Computed values

a 5-layer stack of WS2 in AbA BcB CbC BcB AbA stacking (sites lettered from the bottom, anions in capitals) was studied in r2SCAN+rVV10 (remark: not checked against measurements), where its mean electrostatic potential at layer 5's atoms minus layer 4's (from the bottom) equals 47.0 mV and its electron transfer upward from layer 4 to layer 5 equals -1.66 ×10¹² cm⁻².